Calculated properties

When Hf(N(CH3)2)4 on the bare (100) surface of TaC (molecular adsorption, coverage 0.78 nm⁻²) is calculated with r²SCAN+rVV10, the shortest N_ads–Ta_surf bond distance is 2.31 Å, the shortest Hf_ads–C_surf bond distance is 2.34 Å, the largest adsorption-induced change in Hf-N bond length is 0.203 Å, the largest adsorption-induced change in C-N bond length is 0.028 Å and the largest adsorption-induced change in C-H bond length is -0.011 Å.